Calculated properties

Q: What does MACE-MPA-0 (machine-learned potential) give for Al2 As4 In3 P1 [Imm2]?
A: The average volume per atom is 26 Å^3/atom.

Q: What does DFT (r2SCAN) give for a Te-for-Mo substitution in layered hexagonal MgMoN$_{2}$ (1 of 8 replaced)?
A: The energy of substitution is 8.5 eV.